Within GW (G0W0@HSE06), YAgOS [R-3m, #166] (in the YAgOSe lattice) is found to have a calculated band-gap energy of 2.12 eV.